a-InGaZnO₄ (6.9 OH/nm²), band of the bend of OH bonded to two Zn (mixed with the bend of OH bonded to Ga; the higher in wavenumber of 2 such; one mode per cell) at the reacting site after the step O-HfCl3* + H2O → O-HfCl2(OH)* + HCl (earlier: HfCl4 binds at O-H and loses Cl as HCl), 1.2 nm² per periodic cell by DFT (PBEsol) (remark: not checked against measurements; one small patch, and a learned potential made the glass; other bonds also changed, which the equation doesn't show; the product may have lower forms; rough, from few k-points) → IR intensity per cell summed over both in-plane directions 82 km/mol
sinoite (disilicon dinitride oxide), O_N–Al_Si center, charge -1, spin 1/2, about C1 symmetry, nucleus: Si with 1 O at 1.62 Å and 2 N at 1.74 to 1.75 Å, with the most spin by PBEsol on HSE06 geometries (remark: this charge is never the stable one; the isotropic part lacks core polarization) → Fermi-contact hyperfine coupling a for silicon-29 -882 MHz, ²⁹Si dipolar hyperfine coupling T (A∥ = a_iso + 2T) -55.1 MHz